Computed values

Within vdW-DF-cx, MoPtS4 (space group P2/m, #10) is found to have a volume of 18 Å³ per atom.